Computed values

Calculations on a surface Ir atom (bonded to O and 9 Ir, and to Co of the adsorbate; 1.1 Å below the adsorbate-free surface's top heavy atom) beside reacted CoCp(CO)2 (split into C6H5CoO (on Ir) and CO (on Ir)) on Ir(111), with a quarter layer of O in fcc hollows (2×2) (coverage 0.98 per nm²) with r2SCAN+rVV10 (remark: other products may be lower) yield a bond length Ir-O of 2.05 Å, a shortest bond length Ir-Ir of 2.63 Å, a longest bond length Ir-Ir of 2.79 Å and a bond length Ir-Co (to the adsorbate) of 2.52 Å.